Computed values

Formula, Symmetry, Case, Theory, Remark, Result
cubic yttrium sesquioxide, Ia-3, "calcium replacing yttrium paired with hydrogen at an interstitial site (Ca_Y–H_i), charge 0, on the Y site with 6 O at 2.28 Å, atom: Y with 6 O at 2.23 to 2.34 Å and 1 H at 2.36 Å, 2.4 Å from the defect", HSE06 ΔSCF on r2SCAN geometries, "such values missed their lab check, which had only other elements", core-level Y 3d binding-energy shift (relative to the same site in the perfect crystal) 0.09 eV; core-level Y 3d binding-energy shift (relative to the mean over Y's sites in the perfect crystal) 0.06 eV
wurtzite AlN, P63mc, "Ga on Al's site next to Y on Al's site, charge 0, atom: Y with 5 N at 2.16 to 2.92 Å, part of the defect", PBEsol ΔSCF on r2SCAN geometries, "such values missed their lab check, which had only other elements", core-level Y 3d binding-energy shift (relative to Y on Al's site at charge 0) -0.04 eV